[MACE-MPA-0 (machine-learned potential)] HfTa3Si4 in Pmma: energy of formation = -0.28 eV per atom
[DFT (PBEsol)] monoclinic ordered Mg0.25Cd0.25Zn0.5O in Pm, No. 6 (remark: doubtful: it includes the strain energy of another functional's geometry): energy of formation = -1.39 eV per atom
[DFT-LDA] monoclinic copper indium bromide (CuInBr4) in P2/m, No. 10 (remark: doubtful: it includes the strain energy of another functional's geometry): energy of formation = -0.85 eV per atom
[PET-MAD-S 1.6 (machine-learned potential)] cubic sodium lithium scandium fluoride (Na2LiScF6) in Fm-3m, No. 225: energy of formation = -3.51 eV per atom
[DFT (PBEsol)] hexagonal K-Au compound KAu5 in P6/mmm, No. 191 (remark: doubtful: it includes the strain energy of another functional's geometry): energy of formation = -0.17 eV per atom
[SevenNet-0 (machine-learned potential)] rhombohedral Rb2WCl3I3 in R3m, No. 160: energy of formation = -1.20 eV per atom
[DFT (PBE)] TiSiC2 in R3m: energy of formation = -0.10 eV per atom
[LAK] Mn2GaAlSn2 in P4mm, spins ferromagnetic (remark: doubtful: it includes the strain energy of another functional's geometry): energy of formation = 0.06 eV per atom